A-La2O3, Al-for-La substitution (AlLa), global-minimum configuration found for each charge state by HSE (remark: not checked against measurements) => lowest principal value of the elastic dipole (positive if it expands the crystal) (charge 0) -9.4 eV, middle principal value of the elastic dipole (positive if it expands the crystal) (charge 0) -9.4 eV, highest principal value of the elastic dipole (positive if it expands the crystal) (charge 0) 2.4 eV
4H-CSi (#186), interstitial H complexed with an As-for-Si substitution (H_i–As_Si), global-minimum configuration found for each charge state by HSE (remark: the pair may not be bound; not checked against measurements) => lowest principal value of the elastic dipole (positive if it expands the crystal) (charge +2, Fermi level at the valence band top) 0.8 eV, middle principal value of the elastic dipole (positive if it expands the crystal) (charge +2, Fermi level at the valence band top) 5.7 eV, highest principal value of the elastic dipole (positive if it expands the crystal) (charge +2, Fermi level at the valence band top) 11.5 eV
cubic CTi, C vacancy complexed with a N-for-C substitution (VC–NC), most stable configuration on the diffusion path by RPBE (remark: a rival form or path lies close; not checked against measurements) => lowest principal value of the elastic dipole (positive if it expands the crystal) -0.8 eV, middle principal value of the elastic dipole (positive if it expands the crystal) -0.4 eV, highest principal value of the elastic dipole (positive if it expands the crystal) -0.4 eV
InGaZnO4 (P2/m), Li on Zn's site next to interstitial H, with its cations ordered, in its lowest form at each charge by HSEsol (remark: the supercell may bias an open shell's anisotropy; not checked against measurements) => lowest principal value of the elastic dipole (positive if it expands the crystal) (charge +1, Fermi level at the valence band top) -1.1 eV, middle principal value of the elastic dipole (positive if it expands the crystal) (charge +1, Fermi level at the valence band top) 1.3 eV, highest principal value of the elastic dipole (positive if it expands the crystal) (charge +1, Fermi level at the valence band top) 6.8 eV